Computed values

Compound & Case & Theory & Remark & Areal density of contacts from the film's Zr to the electrode's Ru [per nm²] & Shortest length of contacts from the film's Zr to the electrode's Ru [Å] & Mean length of contacts from the film's Zr to the electrode's Ru [Å] \\
\hline
Ru/o-ZrO$_2$/Ru stack in short circuit ((111)-oriented Pca2_1 film, (0001)-oriented metal) & 6 cation planes thick, hcp Ru strained to fit the film, abrupt single-domain model, polarization counted from cubic fluorite, with 1/2 O removed and 1/2 F added for each outermost cation at its top interface, polarized away from the top interface, at the interface that the polarization points away from & r2SCAN+rVV10 & not checked against measurements & 28.4 & 2.91 & 3.41 \\